Calculated properties

r2SCAN run on TiNi2Pt8 (C2/m) finished: bare plasma frequency ωpl = 3.08 eV, r.m.s. Fermi speed = 2.46 ×10⁵ m/s, figure of merit ρ0λ = 14.3 ×10⁻¹⁶ Ω m², ωp,min = 2.96 eV, ωp,max = 3.29 eV, product of resistivity and electron mean free path along the most favourable axis = 11.8 ×10⁻¹⁶ Ω m²
r²SCAN+U run on FePO4 (Pna21) finished: conduction-band density-of-states effective mass = 21 m_0, NC (300 K) = 2.4e+21 cm^-3, energy offset of the next same-spin conduction band = 0.00 eV, effective mass (holes) = 5.8 m_0, valence band DOS mass = 8.1 m_0, effective valence band density of states (300 K) = 5.8e+20 cm^-3
r²SCAN+rVV10 run on Au2SrS2 (I41/amd) finished: energy separation ΔE to the next valence band = 0.00 eV
r2SCAN run on NiAg2Sr2O2Se2 (I4/mmm) finished: magnitude of CQ(O) = 4.98 MHz, highest nuclear quadrupole resonance frequency of oxygen = 1.47 MHz, principal EFG component Vzz at the Se site = 16.8 ×10²¹ V/m², selenium electric field gradient (EFG) asymmetry parameter = 0.00